DFT results

r2SCAN run on PtCo4Ni3 in Pmm2, orthorhombic finished: total magnetic moment per atom = 1.26 μB per atom
PET-OMAD-S (machine-learned potential) run on Ni4AgCu4Sn3 in Cm, Bi substituting for Sn (next to 2 Ag, 6 Cu and 4 Ni), 1 in 9 finished: substitutional energy = 1.06 eV
r2SCAN run on Ti3Co2 in P4/mmm finished: spin polarisation near the Fermi level = 40.91 %, largest atomic spin magnetic moment = 1.375 μ_B
SCAN+rVV10 run on Cs5AuBr4 in I4/mmm finished: reciprocal of the direction-averaged inverse hole effective mass = 1.089 mₑ